[HSE06] K2CaH4 (I4/mmm): calculated least direct gap = 4.63 eV
[r2SCAN+U+rVV10] Co2TiCl7 (P2/c): formation energy = -1.36 eV per atom
[PBE] GdBi2O4Cl (P4/mmm): magnetic moment = 0.00 μB per atom
[r2SCAN] Mn3CdN (Pm-3m) (remark: the magnetic order is undecided): largest atomic moment = 3.20 μB, magnetisation = 1.83 T, size of the spin polarisation at Fermi level = 52 %, lead of parallel spins over the best other order = 4 meV per magnetic atom
[r2SCAN+U] PbNi2F6 (P-31m): formation energy = -2.39 eV per atom
[r2SCAN] CoTi4S8 (C2/m): magnetic moment = 0.12 μB per atom
[HSE06] ScPaF8 (P-42c): calculated band gap = 6.19 eV
[PBE] MoMn2B2C (Cmmm): density = 7.37 g/cm³, energy above competing phases = 22 meV/atom, cohesive energy = 6.10 eV/atom, states at Fermi level = 0.48 per eV per atom
[PBE] LiNdSb2 (P4/nmm): density = 6.37 g/cm³, energy above competing phases = -23 meV/atom, states at Fermi level = 0.33 per eV per atom
[r2SCAN+rVV10] Gd2NI3 (C2/m): magnetic moment = 0.00 μB per atom
[HSE06+D3] Ba3Sc2O5Br2 (I4/mmm): calculated band gap = 5.25 eV
[r2SCAN] Cs2CoI4 (Pnma): largest atomic moment = 2.45 μB, magnetisation = 0.00 T, lead of parallel spins over the best other order = -4 meV per magnetic atom
[r2SCAN+rVV10] RbBeP (Pnma): bulk modulus = 31 GPa
[HSEsol] TlCaI3 (R-3): calculated least direct gap = 4.02 eV, density = 4.79 g/cm³, energy above competing phases = 25 meV/atom
[r2SCAN] chromium nitride (CrN) (P-3m1): calculated band gap = 0.00 eV
[r2SCAN] Cs2Cu3Si3P6 (R32): magnetic moment = 0.00 μB per atom